At the hybrid DFT (HSE06) level, a missing hafnium atom complexed with hydrogen at an interstitial site (v_{Hf}–H_{i}) in zircon-type HfSiO4 (charge 0, spin 1/2, about C1 symmetry, nucleus: H with 1 O at 0.97 Å, part of the defect, 2.74 Å from the atom with the most spin) (remark: this charge is never the stable one) shows a ¹H A-tensor principal component of least magnitude of -3.02 MHz, a ¹H principal hyperfine coupling constant (intermediate in magnitude) of -3.46 MHz and a ¹H A-tensor principal component of greatest magnitude of 6.52 MHz.
According to hybrid DFT (HSE06), nitrogen substituting for oxygen complexed with hydrogen at an interstitial site (N_{O}–H_{i}) in monoclinic HfO2 (charge -1, spin 1/2, on the O site with 3 Hf at a mean 2.08 Å, about C1 symmetry, nucleus: H with 1 N at 1.03 Å and 2 Hf at 2.39 to 2.48 Å, part of the defect, 2.39 Å from the atom with the most spin) (remark: this charge is never the stable one) has a ¹H A-tensor principal component of least magnitude of 4.34 MHz, a ¹H principal hyperfine coupling constant (intermediate in magnitude) of 5.03 MHz and a ¹H A-tensor principal component of greatest magnitude of 10.3 MHz.
At the hybrid DFT (HSE06) level, hydrogen at an interstitial site (H_{i}) in sinoite (Si2N2O) (charge 0, spin 1/2, about Cs symmetry, nucleus: H with 2 O at 2.34 to 2.44 Å and 2 N at 2.55 Å, part of the defect and with the most spin) (remark: this charge is never the stable one) shows a ¹H A-tensor principal component of least magnitude of 1419 MHz, a ¹H principal hyperfine coupling constant (intermediate in magnitude) of 1422 MHz and a ¹H A-tensor principal component of greatest magnitude of 1423 MHz.
According to hybrid DFT (HSE06), hydrogen at an interstitial site (H_{i}) in α-Al2O3 (charge 0, spin 1/2, about S6 symmetry, nucleus: H with 2 Al at 1.93 Å and 6 O at 2.03 Å, part of the defect and with the most spin) (remark: this charge is never the stable one) has a ¹H A-tensor principal component of least magnitude of 1412 MHz, a ¹H principal hyperfine coupling constant (intermediate in magnitude) of 1412 MHz and a ¹H A-tensor principal component of greatest magnitude of 1436 MHz.
According to hybrid DFT (HSE06), a single vacancy complexed with hydrogen at an interstitial site (v_{C}–H_{i}) in diamond (C) (charge 0, spin 3/2, about C3v symmetry, nucleus: H with 1 C at 1.12 Å, part of the defect, 1.95 Å from the atom with the most spin) (remark: a state with opposed spins is lower; not HSE06's ground state) has a ¹H A-tensor principal component of least magnitude of -6.31 MHz, a ¹H principal hyperfine coupling constant (intermediate in magnitude) of -6.31 MHz and a ¹H A-tensor principal component of greatest magnitude of 15.0 MHz.
According to hybrid DFT (HSE06), hydrogen at an interstitial site complexed with oxygen at an interstitial site (H_{i}–O_{i}) in 4H-SiC (4H polytype, charge 0, spin 1/2, about C1 symmetry, nucleus: H with 1 C at 1.09 Å, part of the defect, 2.24 Å from the atom with the most spin) (remark: this charge is never the stable one) has a ¹H A-tensor principal component of least magnitude of -2.06 MHz, a ¹H principal hyperfine coupling constant (intermediate in magnitude) of 2.13 MHz and a ¹H A-tensor principal component of greatest magnitude of -3.20 MHz.
According to hybrid DFT (HSE06), Au on Si's site next to interstitial H in diamond cubic Si (Fd-3m) (charge -1, spin 1/2, about C1 symmetry, nucleus: H with 1 Au at 1.62 Å, part of the defect, 2.62 Å from the atom with the most spin) has a ¹H A-tensor principal component of least magnitude of -8.69 MHz, a ¹H principal hyperfine coupling constant (intermediate in magnitude) of -11.0 MHz and a ¹H A-tensor principal component of greatest magnitude of -15.1 MHz.